Calculated properties

With HSE06+D3(BJ), we obtain for the oxygen interstitial (O_i) in the vicinity of the monolayer WSe2/a-HfO2 interface (0.1 Å into the monolayer WSe2 from interface 1, bonded to 1 Hf + 1 Se at charge 0, bonded to 3 Hf at charge -2) (remark: one site in one model; one charge is only metastable; includes a wider rearrangement of the stack; the defect moves or rebonds away from this site; not converged with the cell's size; its depth differs with its charge; this method missed its lab check) a Fermi level at the 0/-2 charge-state crossover, relative to the monolayer WSe2 VBM of -0.26 eV, an EC − ε(0/-2) for monolayer WSe2 of 2.01 eV, a 0/-2 CTL referenced to the VBM of amorphous HfO2 of 2.10 eV, a depth of the (0/-2) defect level below the conduction band edge of amorphous HfO2 of 3.45 eV, a Fermi level at the -1/-2 charge-state crossover, relative to the monolayer WSe2 VBM of -1.25 eV and an EC − ε(-1/-2) for monolayer WSe2 of 3.00 eV.